Computed values

formula & space group & case & theory & remark & result \\
\hline
Si & Fd-3m & S on Si's site at the 30° Shockley partial, Burgers vector 1/6⟨112⟩, line along ⟨110⟩, glide plane (111), core structure: glide set, with its core atoms paired along the line, one defect per 15.4 Å of line & DFT-r2SCAN & this method missed its lab check & dislocation binding energy for a Fermi level 0.14 eV above the valence band maximum, positive if attractive 0.75 eV; dislocation binding energy for a Fermi level 0.73 eV above the valence band maximum, positive if attractive 1.28 eV \\
AlN & P63mc & interstitial Na at the threading edge (a-type) dislocation, Burgers vector 1/3⟨11-20⟩, line along [0001], glide plane (1-100), core structure: 4 ring, one defect per 10.0 Å of line & DFT-r2SCAN & this method missed its lab check in Si; the clean core has a lower form, which was corrected for; the core shifts or is rebuilt, so it depends on the defects' spacing & dislocation binding energy for a Fermi level 0.56 eV above the valence band maximum, positive if attractive 3.45 eV; dislocation binding energy for a Fermi level 3.09 eV above the valence band maximum, positive if attractive 5.19 eV \\
AlAs & F-43m & B on Al's site at the As core of the 90° Shockley partial, Burgers vector 1/6⟨112⟩, line along ⟨110⟩, glide plane (111), core structure: glide set, with the double-period reconstruction, one defect per 16.1 Å of line & dielectric-dependent r2SCAN hybrid on r2SCAN geometries & the same calculation in r2SCAN missed its lab check in Si & dislocation binding energy of the defect with charge 0, positive if attractive 0.48 eV \\
Ge & Fd-3m & interstitial F at the perfect screw dislocation, Burgers vector 1/2⟨110⟩, line along ⟨110⟩, core structure: glide set, reconstructed with a double period, one defect per 16.1 Å of line & dielectric-dependent r2SCAN hybrid on r2SCAN geometries & the same calculation in r2SCAN missed its lab check in Si; an electronic state is unsure & E$_{bind}$ to the dislocation, positive when bound, E$_F$ at 48% of E$_g$ from the valence band maximum, q$_{core}$ = +1 and q$_{bulk}$ = -1 0.82 eV \\
gallium arsenide (GaAs) & F$\bar{4}$3m, cubic & iron on the gallium sublattice at the Ga core of an undissociated 60° perfect dislocation, Burgers vector 1/2⟨110⟩, line along ⟨110⟩, glide plane (111), core structure: glide set, with a 5/7 ring and a single period, one defect per 16.0 Å of line & HSE06 on r2SCAN geometries & the same calculation in r2SCAN missed its lab check in Si; includes the potential of a charged line, which depends on the cell & dislocation binding energy for a Fermi level 0.17 eV above the valence band maximum, positive if attractive 0.53 eV; dislocation binding energy for a Fermi level 1.08 eV above the valence band maximum, positive if attractive 0.53 eV \\
tantalum (Ta) & Im$\bar{3}$m, cubic & Ta occupying an interstitial site at a ⟨100⟩ dislocation of edge character, ⟨100⟩(011) slip system, dislocation line along ⟨011⟩, one defect every 9.3 Å along the dislocation & r2SCAN on PBEsol geometries & this method missed its lab check; may not be converged with the cell's size & defect–dislocation binding energy, positive for attraction 5.12 eV \\
Nb & Im-3m & interstitial He at the 1/2⟨111⟩ edge dislocation, Burgers vector 1/2⟨111⟩, line along ⟨112⟩, glide plane (110), one defect per 8.0 Å of line & DFT-PBEsol & the same calculation in r2SCAN missed its lab check in other metals & defect–dislocation binding energy, positive for attraction 0.54 eV \\
silicon carbide (SiC) & F$\bar{4}$3m, cubic & nitrogen on the carbon sublattice at the Si-core 90° Shockley partial dislocation, Burgers vector 1/6⟨112⟩, line along ⟨110⟩, glide plane (111), core structure: glide set, with the double-period reconstruction, one defect per 12.3 Å of line & dielectric-dependent r2SCAN hybrid on r2SCAN geometries & the same calculation in r2SCAN missed its lab check in Si & dislocation binding energy of the defect with charge +1, positive if attractive 0.38 eV \\
gallium phosphide (GaP) & F$\bar{4}$3m, cubic & substitutional As on the Ga site at the Ga-core 90° Shockley partial, Burgers vector 1/6⟨112⟩, line along ⟨110⟩, glide plane (111), core structure: glide set, with the double-period reconstruction, one defect per 15.4 Å of line & DFT-r2SCAN & this method missed its lab check in Si; includes the potential of a charged line, which depends on the cell & dislocation binding energy for a Fermi level 0.45 eV above the valence band maximum, positive if attractive 2.18 eV; dislocation binding energy for a Fermi level 1.27 eV above the valence band maximum, positive if attractive 1.45 eV \\
boron arsenide (BAs) & F$\bar{4}$3m, cubic & interstitial O at the core of the 30° Shockley partial dislocation with As core atoms, Burgers vector 1/6⟨112⟩, line along ⟨110⟩, glide plane (111), core structure: glide set, with its core atoms paired along the line, one defect per 13.5 Å of line & dielectric-dependent r2SCAN hybrid on r2SCAN geometries & the same calculation in r2SCAN missed its lab check in Si & dislocation binding energy of the defect with charge 0, positive if attractive 1.80 eV \\
indium phosphide (InP) & F$\bar{4}$3m, cubic & Ni substituting for In at the In-core Lomer edge dislocation, Burgers vector 1/2⟨110⟩, line along ⟨110⟩, glide plane (001), core structure: 5/7 ring, one defect per 16.7 Å of line & dielectric-dependent r2SCAN hybrid on r2SCAN geometries & the same calculation in r2SCAN missed its lab check in Si; may be much too strong, as the cell's other dislocations add to the shear; includes the potential of a charged line, which depends on the cell; the crystal between the cell's cores is strongly sheared & E$_b$ to the dislocation (E$_b$ > 0 attractive), E$_F$ at midgap, q$_{core}$ = +1, q$_{bulk}$ = -1 0.45 eV \\
tungsten (W) & Im$\bar{3}$m, cubic & Bi substituting for W at a ⟨100⟩ edge dislocation, ⟨100⟩(011) slip system, dislocation line along ⟨011⟩, one defect every 8.9 Å along the dislocation & DFT-PBEsol & the same calculation in r2SCAN missed its lab check & defect–dislocation binding energy, positive for attraction 3.21 eV \\
gallium nitride (GaN) & P6$_3$mc, hexagonal & B replacing Ga at an edge-type threading dislocation with an a-type Burgers vector, Burgers vector 1/3⟨11-20⟩, line along [0001], glide plane (1-100), core structure: 5/7 ring, one defect per 10.4 Å of line & HSE06 on r2SCAN geometries & the same calculation in r2SCAN missed its lab check in Si & dislocation binding energy of the defect with charge 0, positive if attractive 2.78 eV \\
gallium antimonide (GaSb) & F$\bar{4}$3m, cubic & interstitial Cu at the core of the 30° Shockley partial dislocation with Sb core atoms, Burgers vector 1/6⟨112⟩, line along ⟨110⟩, glide plane (111), core structure: glide set, with its core atoms paired along the line, one defect per 17.3 Å of line & DFT-r2SCAN & this method missed its lab check in Si; includes the potential of a charged line, which depends on the cell & E$_b$ to the dislocation (E$_b$ > 0 attractive), E$_F$ at midgap, q$_{core}$ = -1, q$_{bulk}$ = +1 0.90 eV \\
cadmium telluride (CdTe) & F$\bar{4}$3m, cubic & substitutional S on the Te site at the Te-core 30° Shockley partial, Burgers vector 1/6⟨112⟩, line direction ⟨110⟩, glide plane (111), lowest-energy core found, one defect per 18.5 Å of line & DFT-r2SCAN & this method missed its lab check in Si & dislocation binding energy for a Fermi level 0.51 eV above the valence band maximum, positive if attractive 0.21 eV; dislocation binding energy for a Fermi level 1.12 eV above the valence band maximum, positive if attractive 0.13 eV \\